Computed values

Calculations on the band of the bend of OH bonded to two Hf (the 2nd highest in wavenumber of 4 such; one mode per cell) at the reacting site after the step O-H* + O-HfCl3* → (O)2HfCl2* + HCl (earlier: HfCl4 binds at O-H and loses Cl as HCl; one surface proton had also moved) on hydroxyl-covered monoclinic HfO2(001) with 7.6 bridged OH groups per nm² (simulation cell of 1.1 nm²) with rev-vdW-DF2 (remark: such values missed their lab check in r2SCAN+rVV10; the product may have lower forms) yield a ν̃_harm of 793 cm^-1. Calculations on the band of the rock of NH2 bonded to Si (mixed with the motion of the slab's own bonds; 7 modes per cell) at the reacting site before the step N-H* + MoF6 → N-MoF5* + HF on β-Si3N4(0001) (NH2: 6.0 nm⁻², NH: 6.0 nm⁻²) (simulation cell of 1.5 nm²) with rev-vdW-DF2 (remark: such values missed their lab check in r2SCAN+rVV10; other bonds also changed, which the equation doesn't show) yield a harmonic freq. (intensity-weighted avg.) of 864 cm^-1. Calculations on N substituting for Se next to a Se monovacancy in 2H-tungsten diselenide (2H polytype, at the measured lattice, charge 0, C1 but nearly C3v symmetry, local vibrational mode: the 2nd highest of 3) with RPBE yield a ν_harm of 688 cm^-1. Calculations on the band of the twist of CH2 bonded to two C (the lower in wavenumber of 2 such; one mode per cell) at the reacting site after the step Ru(chd)(CO)3 → Ru(chd)(CO)2* + CO (chd = 1,3-cyclohexadiene) on OH-terminated α-cristobalite SiO2(101) with 4.9 single Si-OH groups per nm² (simulation cell of 1.6 nm²) with rev-vdW-DF2 (remark: such values missed their lab check in r2SCAN+rVV10; the product may have lower forms) yield a ν̃_harm of 1168 cm^-1. With RPBE at r²SCAN's lattice, we obtain for B substituting for Ga next to interstitial N in wurtzite gallium nitride (charge +2, Cs symmetry, local vibrational mode: the highest of 11, shared by the defect's B and N) a ν_harm of 1331 cm^-1. Calculations on the band of the skeletal bend at O bonded to Al, C and Ga (mixed with the Al-O stretch of O bonded to Al, C and Ga; one mode per cell) at the reacting site before the step O-AlMe(OiPr)* + H2O → O-Al(OH)(OiPr)* + CH4 (earlier: AlMe2(OiPr) monomer binds at O-H and loses Me as CH4) on amorphous InGaZnO4 surface carrying 6.9 × 10¹⁴ OH/cm² (simulation cell of 1.2 nm²) with r²SCAN+rVV10 (remark: such values missed their lab check in r2SCAN+rVV10; one small patch, and a learned potential made the glass) yield a ν̃_harm of 641 cm^-1 and a harmonic wavenumber with deuterium substituted for hydrogen of 594 cm^-1. With HSE06, we obtain for C substituting for S next to a S monovacancy in molybdenite (molybdenum disulfide) (#194) (2H polytype, at the measured lattice, charge -1, Cs but nearly C3v symmetry, local vibrational mode: the highest of 3) a ν_harm of 739 cm^-1. With PBEsol, we obtain for the band of the symmetric Ru-N stretch of N bonded to two C and two Ru (mixed with the motion of the slab's own bonds; one mode per cell) at the reacting site before the step NMe2* → MeN=CH2* + H* (earlier: NMe2 is adsorbed alone) on bare (0001)-oriented Ru (simulation cell of 1.0 nm²) (remark: such values missed their lab check in r2SCAN+rVV10) a ν̃_harm of 316 cm^-1. Calculations on the band of the rock of CH3 bonded to Si (the 2nd highest in wavenumber of 4 such; 2 modes per cell) at the reacting site after the step SiMe3(NMe2) → SiMe3* + NMe2* on bare InP(110) (simulation cell of 1.5 nm²) with PBEsol (remark: the product may have lower forms) yield a harmonic freq. (intensity-weighted avg.) of 810 cm^-1. Calculations on a C-on-Si antisite next to a C-on-Si antisite in zinc-blende silicon carbide (3C polytype, charge +1, Cs symmetry, local vibrational mode: the highest of 5) with RPBE at r²SCAN's lattice (remark: may lie within the host's longitudinal optical band) yield a ν_harm of 987 cm^-1. With rev-vdW-DF2, we obtain for the band of the C-C stretch of CH bonded to two C, Ir and Pt (mixed with the C-C stretch of CH bonded to two C and Pt; bend of CH bonded to two C, Ir and Pt; one mode per cell) at the reacting site after the step Pt(MeCp)Me3 → C9H15Pt* + H* (Pt(MeCp)Me3 dissociates at a C-H bond of the ring's methyl) on p(2×2)-O on Ir(111) at a quarter monolayer in fcc hollows (simulation cell of 1.0 nm²) (remark: such values missed their lab check in r2SCAN+rVV10; the product may have lower forms) a ν̃_harm of 1277 cm^-1. Calculations on P substituting for Te next to an interstitial H atom in zinc-blende cadmium telluride (charge 0, C3v symmetry, local vibrational mode: the 2nd highest of 4, a bend or wag of H across its bond to P, 2-fold degenerate) with PBEsol at r²SCAN's lattice (remark: the structure may be metastable in r2SCAN) yield a harmonic wavenumber for a supercell of 64 lattice sites with single-k-point sampling of 514 cm^-1.